Within PBEsol on HSE06 geometries, the magnesium–oxygen complex (MgAl–ON) in w-AlN (charge +1, spin 1/2, about Cs symmetry, nucleus: Al with 4 N at 1.87 to 1.91 Å, 1.91 Å from the atom with the most spin, mean of 2 alike) is found to have an e²qQ/h of ²⁷Al of 4.40 MHz and a spin-up minus spin-down electron count in the atom's Voronoi cell of 0.000 electrons.

The carbon–germanium complex (CAl–GeAl) in alpha-Al$_2$O$_3$ (charge +1, spin 1/2, about C3 symmetry, nucleus: Al with 6 O at 1.79 to 2.16 Å, 3.14 Å from the atom with the most spin, mean of 3 alike) was studied in r2SCAN on HSE06 geometries, where its e²qQ/h of ²⁷Al equals 6.55 MHz and its spin-up minus spin-down electron count in the atom's Voronoi cell equals 0.007 electrons.